Crystal, Space group, Method, Remark, Result, experiment
Fe(C₄H₄N₈)(SCN)₂·2H₂O, P-1, r2SCAN+rVV10, -, gap slope with pressure -5.7 meV/GPa; computed gap slope with log volume 0.09 eV; computed least direct gap slope with log volume -0.25 eV; hydrostatic bulk modulus 15.1 GPa, -
Ba₂BiSbO₆, Pn-3, r2SCAN, -, gap slope with pressure 14.0 meV/GPa; computed gap slope with log volume -1.88 eV; hydrostatic bulk modulus 134 GPa, -
C₅H₈O₅, C2, r2SCAN+rVV10, -, gap slope with pressure -109 meV/GPa; computed gap slope with log volume 1.65 eV; computed least direct gap slope with log volume 1.65 eV; hydrostatic bulk modulus 15.2 GPa, -
C₆H₁₄O₉, C2/c, r2SCAN+rVV10, -, gap slope with pressure 8.4 meV/GPa; computed gap slope with log volume -0.14 eV; computed least direct gap slope with log volume 0.39 eV; hydrostatic bulk modulus 17.1 GPa, -
SmSI, R-3m, r2SCAN+rVV10, 4f levels left out, gap slope with pressure -68.8 meV/GPa; computed gap slope with log volume 1.61 eV; computed least direct gap slope with log volume 2.10 eV; hydrostatic bulk modulus 23.4 GPa, -
Cs3Mn3V4O16, P-1, r2SCAN+U, -, gap slope with pressure -30.4 meV/GPa; computed gap slope with log volume 1.05 eV; computed least direct gap slope with log volume 1.04 eV; log moment slope with log volume 0.07; hydrostatic bulk modulus 34.4 GPa, -
NbMoS4, Pm, r2SCAN+rVV10, -, gap slope with pressure -30.4 meV/GPa; computed gap slope with log volume 1.23 eV; computed least direct gap slope with log volume 0.73 eV; log moment slope with log volume 2.10; hydrostatic bulk modulus 40.5 GPa, -
Sr₃MgIrO₆, R-3c, r2SCAN, -, gap slope with pressure -8.7 meV/GPa; computed gap slope with log volume 1.04 eV; computed least direct gap slope with log volume 0.74 eV; log moment slope with log volume 0.08; hydrostatic bulk modulus 119 GPa, -
C₁₁H₁₉ClNNbOSi, P-1, r2SCAN+rVV10, -, gap slope with pressure -66.5 meV/GPa; computed gap slope with log volume 0.67 eV; computed least direct gap slope with log volume 0.72 eV; hydrostatic bulk modulus 10.1 GPa, -
Cu2ZrTeSeS, C2/m, r2SCAN, -, gap slope with pressure -63.9 meV/GPa; computed gap slope with log volume 2.47 eV; computed least direct gap slope with log volume 1.57 eV; hydrostatic bulk modulus 38.7 GPa, -
Ca₃MgSi₂O₈, P2₁/c, r2SCAN, -, gap slope with pressure 71.5 meV/GPa; computed gap slope with log volume -7.69 eV; computed least direct gap slope with log volume -7.65 eV; hydrostatic bulk modulus 108 GPa, -
NiTeO₄, P2₁/c, r2SCAN+U, -, gap slope with pressure 20.5 meV/GPa; computed gap slope with log volume -3.25 eV; computed least direct gap slope with log volume -3.13 eV; log moment slope with log volume 0.04; hydrostatic bulk modulus 159 GPa, -
SrHfO₃, P4mm, r2SCAN, -, gap slope with pressure 12.6 meV/GPa; computed gap slope with log volume -2.12 eV; computed least direct gap slope with log volume -0.29 eV; hydrostatic bulk modulus 168 GPa, -
NaTbSi₂O₆, P-1, r2SCAN, 4f levels left out, gap slope with pressure 37.5 meV/GPa; computed gap slope with log volume -2.86 eV; computed least direct gap slope with log volume -3.05 eV; hydrostatic bulk modulus 76.2 GPa, -
SrMo2O4(AsO4)2, P21/c, r2SCAN, -, gap slope with pressure 40.7 meV/GPa; computed gap slope with log volume -2.24 eV; computed least direct gap slope with log volume -1.43 eV; hydrostatic bulk modulus 55.0 GPa, -
CoSbP, P2₁/c, r2SCAN, -, gap slope with pressure 5.4 meV/GPa; computed gap slope with log volume -0.72 eV; computed least direct gap slope with log volume -2.87 eV; hydrostatic bulk modulus 135 GPa, -
C7H9N2NaO6, P-1, r2SCAN+rVV10, -, gap slope with pressure -77.7 meV/GPa; computed gap slope with log volume 1.73 eV; computed least direct gap slope with log volume 1.65 eV; hydrostatic bulk modulus 22.3 GPa, -
CaCrO3, Pnma, r2SCAN+U, -, gap slope with pressure -1.1 meV/GPa; computed gap slope with log volume 0.22 eV; computed least direct gap slope with log volume -0.08 eV; log moment slope with log volume 0.56; hydrostatic bulk modulus 194 GPa, "bulk modulus = 189 GPa (perovskite, 298 K, high-pressure x-ray diffraction)"
Ca₃InN₃, P6₃/m, r2SCAN, -, gap slope with pressure 27.1 meV/GPa; computed gap slope with log volume -2.17 eV; computed least direct gap slope with log volume -2.68 eV; hydrostatic bulk modulus 80.2 GPa, -
PbSe, Cmcm, r2SCAN+rVV10, -, gap slope with pressure -42.5 meV/GPa; computed gap slope with log volume 1.52 eV; computed least direct gap slope with log volume 1.47 eV; hydrostatic bulk modulus 35.8 GPa, "PbSe (Fm-3m): pressure slope of the gap = -91 meV/GPa (295 K, direct gap, optical absorption edge), bulk modulus = 50 GPa"
Ba4ZrTi3O12, R-3m, r2SCAN, -, gap slope with pressure 2.8 meV/GPa; computed gap slope with log volume -0.39 eV; computed least direct gap slope with log volume -0.39 eV; hydrostatic bulk modulus 137 GPa, -
Sr₄CoFeO₈, Cmmm, r2SCAN+U, -, gap slope with pressure 5.3 meV/GPa; computed gap slope with log volume -0.63 eV; computed least direct gap slope with log volume -1.94 eV; log moment slope with log volume 0.20; hydrostatic bulk modulus 121 GPa, -
SrCa₂F₇, Cm, r2SCAN, -, gap slope with pressure -12.4 meV/GPa; computed gap slope with log volume 0.98 eV; computed least direct gap slope with log volume 0.98 eV; log moment slope with log volume 0.07; hydrostatic bulk modulus 78.6 GPa, -
pyrochlore Sc2Si2O7, Fd-3m, r2SCAN, -, gap slope with pressure 13.2 meV/GPa; computed gap slope with log volume -3.54 eV; computed least direct gap slope with log volume -3.64 eV; hydrostatic bulk modulus 267 GPa, -
ordered Mg₀.₇₅Cd₀.₂₅Se, P-43m, r2SCAN+rVV10, -, gap slope with pressure 73.8 meV/GPa; computed gap slope with log volume -3.80 eV; computed least direct gap slope with log volume -3.80 eV; hydrostatic bulk modulus 51.4 GPa, -
Rb₃NaV₂O₇, C2/m, r2SCAN, -, gap slope with pressure 18.4 meV/GPa; computed gap slope with log volume -0.62 eV; computed least direct gap slope with log volume -0.59 eV; hydrostatic bulk modulus 33.6 GPa, -
NiScGaO₄, Imma, r2SCAN+U, -, gap slope with pressure 18.4 meV/GPa; computed gap slope with log volume -3.57 eV; computed least direct gap slope with log volume -3.56 eV; log moment slope with log volume 0.02; hydrostatic bulk modulus 194 GPa, -
Co₂P₂O₇·2H₂O, P2₁/c, r2SCAN+U, -, gap slope with pressure -11.4 meV/GPa; computed gap slope with log volume 0.80 eV; computed least direct gap slope with log volume 0.81 eV; log moment slope with log volume 0.00; hydrostatic bulk modulus 70.9 GPa, -
ordered Ba₀.₅Ca₀.₅S, P6₃/mmc, r2SCAN+rVV10, -, gap slope with pressure -27.8 meV/GPa; computed gap slope with log volume 1.46 eV; computed least direct gap slope with log volume 0.91 eV; hydrostatic bulk modulus 52.6 GPa, -
Ce₃BeCrS₇, P6₃, r2SCAN, -, gap slope with pressure -67.4 meV/GPa; computed gap slope with log volume 3.59 eV; computed least direct gap slope with log volume 3.46 eV; log moment slope with log volume 0.31; hydrostatic bulk modulus 53.3 GPa, -
Y₃Ag₃TiS₈, R-3m, r2SCAN, -, gap slope with pressure -38.7 meV/GPa; computed gap slope with log volume 2.35 eV; computed least direct gap slope with log volume 2.14 eV; hydrostatic bulk modulus 60.7 GPa, -
PtF3, R-3, r2SCAN, -, gap slope with pressure 7.2 meV/GPa; computed gap slope with log volume -0.30 eV; computed least direct gap slope with log volume 0.51 eV; log moment slope with log volume 0.00; hydrostatic bulk modulus 41.8 GPa, -